Simulation summary

CsCl-type LiMg, face: (1 0 0) | PET-OMat, on slabs that it relaxed and DFT didn't | average surface energy of the equilibrium crystal shape from slabs relaxed only with a machine-learning potential 0.62 J m⁻² | A_hkl/A_total of the dominant {hkl} form in the Wulff construction (MLIP-only slab relaxation) 58 % | flatness of the Wulff polyhedron from surface slabs optimised solely by an ML potential 1 | elongation of the equilibrium crystal shape from slabs relaxed only with a machine-learning interatomic potential 1 | sphericity of the equilibrium crystal shape (MLIP-only slab relaxation) 0.96 | {100} facet fraction in the Wulff construction (MLIP-relaxed slabs, no DFT relaxation) 22 %
CrIr3 (space group Pm-3m), (111) surface | DFT (PBE) | work function φ 5.24 eV
(H3O)Br (space group #160) | DFT (r2SCAN) | density 2.39 g/cm³ | energy above the lowest-energy combination of other phases -32 meV per atom | E_coh per atom 3.05 eV/atom; vs experiment: density = 2.497 g/cm³ (single crystal, 91 K, X-ray density, X-ray diffraction)
Sr3Ti2Ta2O12 (space group #155) | DFT (r2SCAN) | average volume per atom 12.8 Å³ per atom
PdAu (space group Pmma) | DFT (r2SCAN) | ΔHf -0.08 eV/atom
BiCo3O6 (space group #1) | r2SCAN+U | ΔHf -1.12 eV/atom
La2Ru (space group Pnnm), (101) surface | DFT (PBE) | work function φ 2.61 eV
Ca2(O2)Cl2 (space group #12) | hybrid DFT (HSE06) | calculated electronic band gap 4.93 eV